Calculated properties

Crystal; Space group; Case; Functional; κL ∥ a (within one 100 nm grain) [W/m·K]; Phonon thermal conductivity in the b direction inside one 100 nm grain [W/m·K]; Lattice contribution to the thermal conductivity along c within one grain of size 100 nm [W/m·K]
CaIr2P2; No. 154; at a temperature of 600 K; r²SCAN; 1.4; 1.4; 2.5